Computed values

r²SCAN run on MgLa2Zn [Fm-3m], neutral Zn-on-Mg antisite, 32-atom cell, from the pure elements finished: formation energy E_f = -0.65 eV
PET-OMat-S (machine-learned potential) run on B1 scandium monophosphide, neutral P monovacancy (V_P), 32-atom host supercell, P-rich regime finished: formation energy E_f = 2.67 eV
HSE06 run on Ga2IrZr [Cmcm, No. 63], neutral interstitial B atom (B_i), 32-atom supercell, referenced to the pure elements (remark: doubtful: it includes the strain energy of another functional's geometry) finished: formation energy E_f = 1.52 eV
LDA run on NaRbS2Zn [C2/c, No. 15], neutral Rb monovacancy (V_Rb), 30-atom supercell, referenced to the pure elements (remark: doubtful: it includes the strain energy of another functional's geometry) finished: formation energy E_f = 3.24 eV
LDA run on GeSe6Sn5 [C2/m, No. 12], neutral antisite Sn on the Se sublattice (Sn_Se) (site 2 of 2), 36-atom supercell, referenced to the pure elements (remark: doubtful) finished: formation energy E_f = 1.59 eV
GAM run on Cu3MgZn9 [P-1, No. 2], neutral antisite Mg on the Cu sublattice (Mg_Cu) (next to 2 Cu and 8 Zn), 26-atom supercell, referenced to the pure elements (remark: doubtful: it includes the strain energy of another functional's geometry) finished: formation energy E_f = 1.33 eV
MS1 run on Al5In3P6Sb2 [Cm, No. 8], neutral In monovacancy (V_In) (site 1 of 3), 48-atom supercell, referenced to the pure elements (remark: doubtful: it includes the strain energy of another functional's geometry) finished: formation energy E_f = 3.16 eV
r²SCAN run on CdHg3Te5Zn [Cm, No. 8], neutral Te monovacancy (V_Te) (site 2 of 5), 30-atom supercell, referenced to the pure elements finished: formation energy E_f = 1.28 eV
HSE06 run on BaLa2Zn3 [P4/mmm, No. 123], neutral Zn monovacancy (V_Zn) (14-fold site), 24-atom supercell, referenced to the pure elements (remark: doubtful: it includes the strain energy of another functional's geometry) finished: formation energy E_f = 1.30 eV
r²SCAN run on Al2Hf2Pt [P4/mbm, No. 127], neutral antisite Hf on the Pt sublattice (Hf_Pt), 40-atom supercell, referenced to the pure elements finished: formation energy E_f = 4.63 eV
PBEsol run on F6Rb3Rh [P-1, No. 2], neutral Rb monovacancy (V_Rb) (7-fold site), 30-atom supercell, referenced to the pure elements finished: formation energy E_f = 3.17 eV
SCAN+rVV10 run on As2Ga2InP [P3m1, No. 156], neutral As monovacancy (V_As) (next to 4 In), 36-atom supercell, referenced to the pure elements (remark: doubtful: it includes the strain energy of another functional's geometry) finished: formation energy E_f = 1.90 eV
r2SCAN+D4 run on Al7P2As5 [Imm2], neutral P-on-As antisite (site 1 of 3), 28-atom cell, from the pure elements finished: formation energy E_f = -0.23 eV
r²SCAN run on strontium oxide chloride [P63mc, No. 186], neutral Cl monovacancy (V_Cl) (4-fold site), 44-atom supercell, referenced to the pure elements finished: formation energy E_f = 4.91 eV
vdW-DF2 run on AgIn4SbSe8 [R3m, No. 160], neutral Se monovacancy (V_Se) (next to 1 Ag and 3 In), 28-atom supercell, referenced to the pure elements (remark: doubtful: it includes the strain energy of another functional's geometry) finished: formation energy E_f = 2.18 eV
PBEsol run on As3Ga8P2Sb3 [Pm, No. 6], neutral antisite Ga on the P sublattice (Ga_P) (site 1 of 2), 32-atom supercell, referenced to the pure elements (remark: doubtful) finished: formation energy E_f = 1.35 eV
HSE06 run on N6Nb4VZr [R3, No. 146], neutral antisite Nb on the Zr sublattice (Nb_Zr), 48-atom supercell, referenced to the pure elements (remark: doubtful: it includes the strain energy of another functional's geometry) finished: formation energy E_f = 1.02 eV
HSE06 run on Ca2Cr3O8 [C2/m], neutral Ca vacancy, 26-atom cell, from the pure elements (remark: doubtful: it includes the strain energy of another functional's geometry) finished: formation energy E_f = 9.05 eV
HSE06 run on Ag4Pt3 [R3, No. 146], neutral interstitial N atom (N_i), 28-atom host supercell, Ag-rich regime (remark: doubtful: it includes the strain energy of another functional's geometry) finished: formation energy E_f = 2.54 eV
GAM run on MoN4Ta2W [P3m1, No. 156], neutral antisite W on the Ta sublattice (W_Ta) (site 2 of 2), 32-atom supercell, referenced to the pure elements (remark: doubtful: it includes the strain energy of another functional's geometry) finished: formation energy E_f = 1.48 eV
mBEEF run on ZrTiTe4 [P2/m], neutral N interstitial, 48-atom cell, from the pure elements (remark: doubtful: it includes the strain energy of another functional's geometry) finished: formation energy E_f = 0.01 eV
LDA run on IrMoSi [Pnma, No. 62], neutral Ir monovacancy (V_Ir), 24-atom supercell, referenced to the pure elements (remark: doubtful: it includes the strain energy of another functional's geometry) finished: formation energy E_f = 2.44 eV
r²SCAN run on CaRb2S4Zn2 [C2/m, No. 12], neutral S monovacancy (V_S) (3-fold site), 36-atom supercell, referenced to the pure elements finished: formation energy E_f = 3.62 eV
HSE06 run on Be2F5Rb [C2, No. 5], neutral Be monovacancy (V_Be), 32-atom supercell, referenced to the pure elements finished: formation energy E_f = 11.96 eV
HSE06+D3(BJ) run on BiC2O3 [C2/m, No. 12], neutral O monovacancy (V_O) (5-fold site), 36-atom supercell, referenced to the pure elements (remark: doubtful: it includes the strain energy of another functional's geometry) finished: formation energy E_f = 3.75 eV
r²SCAN run on CaCdF6Rb2 [Fm-3m, No. 225], neutral Cd monovacancy (V_Cd), 40-atom supercell, referenced to the pure elements finished: formation energy E_f = 9.60 eV
r²SCAN run on BaO8ScV2 [P-3m1, No. 164], neutral Ba self-interstitial (Ba_i), 36-atom supercell, referenced to the pure elements finished: formation energy E_f = -9.90 eV
PBEsol run on RuOsSe4 [P2/m], neutral Ru vacancy, 24-atom cell, from the pure elements finished: formation energy E_f = 2.10 eV
HSE06 run on FeRh2S4 [I41/amd, No. 141], neutral interstitial C atom (C_i), 28-atom supercell, referenced to the pure elements (remark: doubtful: it includes the strain energy of another functional's geometry) finished: formation energy E_f = 1.62 eV
PET-OMat-S (machine-learned potential) run on Nb3W4 [R3, No. 146], neutral W monovacancy (V_W) (site 2 of 2), 35-atom host supercell, Nb-rich regime finished: formation energy E_f = 3.85 eV
PBEsol run on CaIn4Pd [P21/m, No. 11], neutral In monovacancy (V_In) (next to 3 Ca, 6 In and 3 Pd), 24-atom supercell, referenced to the pure elements finished: formation energy E_f = 1.63 eV
r²SCAN run on Ba2Cu2HfS5 [C2/m, No. 12], neutral Cu monovacancy (V_Cu), 30-atom supercell, referenced to the pure elements finished: formation energy E_f = 0.93 eV